optB88-vdW//rev-vdW-DF2 predicts that SiHCH₃* dissociation to SiCH₃* + H* over Si-terminated TiSi(210) (lattice constants b < c < a) (remark: not checked against measurements) has a Δ_rE for separately adsorbed species of 0.40 eV.